Calculated properties

With r²SCAN+rVV10, we obtain for the Ag2TeS3 (11-2) surface (No. 9) a γ_surf of 0.46 J m-2.

Calculations on a (201) slab of calcium cobalt bismuth nitride Ca8CoBi3N3 (No. 123) with r²SCAN+rVV10 yield a γ_surf of 1.05 J m-2.

Calculations on the (0001) surface of Mn5FeGe3 (P63/mcm) with r2SCAN meta-GGA yield a γ_surf of 1.24 J m-2.

Calculations on the MgScCF (10-11) surface (No. 186) with r2SCAN meta-GGA (remark: may be polar) yield a γ_surf of 1.47 J m-2.

Calculations on the K5RbSi6B18 (0001) surface (No. 164) with r2SCAN meta-GGA yield a γ_surf of 0.55 J m-2.

Calculations on the platinum(II) sulfate (100) surface (No. 84) with r2SCAN meta-GGA (remark: may be polar) yield a γ_surf of 0.92 J m-2.

Calculations on a (001) slab of lead titanium oxide Pb9TiO11 (No. 75) with r²SCAN+rVV10 yield a γ_surf of 0.20 J m-2.

Calculations on the (10-2) surface of GaSe (P21/c) with r²SCAN+rVV10 yield a γ_surf of 0.46 J m-2.

With r²SCAN+rVV10, we obtain for a (02-21) slab of indium tin antimonide InSn2Sb (No. 160) a γ_surf of 0.72 J m-2.

Calculations on the Pb2PoS (21-34) surface (No. 166) with r²SCAN+rVV10 yield a γ_surf of 0.40 J m-2.

Calculations on a (10-3) slab of vanadium molybdenum germanide V8MoGe (No. 10) with r2SCAN meta-GGA yield a γ_surf of 2.38 J m-2.

With r2SCAN meta-GGA, we obtain for the (211) surface of LuTaRu4Sn2 (I41/amd) a γ_surf of 2.31 J m-2.

With r²SCAN+rVV10, we obtain for the (101) surface of NiS2 (Pnnm) a γ_surf of 0.65 J m-2.

Calculations on a (110) slab of manganese oxide Mn5O8 (No. 12) with r2SCAN meta-GGA yield a γ_surf of 1.10 J m-2.

Calculations on the Tc2Re2Al6La6Sr9O35 (20-1) surface (No. 12) with r2SCAN meta-GGA yield a γ_surf of 1.66 J m-2.

With r2SCAN meta-GGA, we obtain for the intermetallic LuRu2Sn (110) surface (No. 225) a γ_surf of 1.65 J m-2.

With r2SCAN meta-GGA, we obtain for a (111) slab of zinc cobalt iridium sulfide Zn2Co3IrS8 (No. 215) (without spin polarization) (remark: may be polar) a γ_surf of 1.17 J m-2.

With r2SCAN meta-GGA, we obtain for the zinc-blende boron arsenide (110) surface a γ_surf of 1.60 J m-2.

With r2SCAN meta-GGA, we obtain for the intermetallic Ta9Ir2Cu (01-11) surface (No. 165) a γ_surf of 2.98 J m-2.

Calculations on the (011) surface of AlVBO4 (Imma) with r2SCAN meta-GGA yield a γ_surf of 0.79 J m-2.

With r2SCAN meta-GGA, we obtain for a (010) slab of scandium hafnium hydride Sc6Hf2H15 (No. 44) a γ_surf of 1.47 J m-2.

With r2SCAN meta-GGA, we obtain for a (31-1) slab of titanium vanadium nitride Ti2V3N5 (No. 12) a γ_surf of 2.04 J m-2.

With DFT (PBEsol), we obtain for a (100) slab of zirconium oxide Zr3O (No. 36) a γ_surf of 1.91 J m-2.

With r2SCAN meta-GGA, we obtain for the (111) surface of Mg3VNiCu (F-43m) a γ_surf of 1.21 J m-2.